Simulation summary

formula, space group, system, method, specific surface energy [J m⁻²]
Ga2Al2C3, R-3m, "(11-20) surface, 8.4 Å film", PET-MAD-S 1.6 (machine-learned potential), 1.86